Simulation summary

1. Si on Ga's site with added H near the interface of pseudomorphic Al0.25Ga0.75N on GaN(0001), 4.2 Å into the Al0.25Ga0.75N from interface 1, the Ga face, (0001), of GaN against Al0.25Ga0.75N: HSE06 hybrid DFT (remark: one site in one model; the passivant doesn't stay bonded at the defect; its depth differs with its charge; not checked against measurements) binding energy (positive if bound) relative to interstitial H 5.0 Å into the Al0.25Ga0.75N (Fermi level at the VBM of GaN) -0.13 eV, binding energy (positive if bound) relative to interstitial H 5.0 Å into the Al0.25Ga0.75N (Fermi level at mid-gap of GaN) -0.13 eV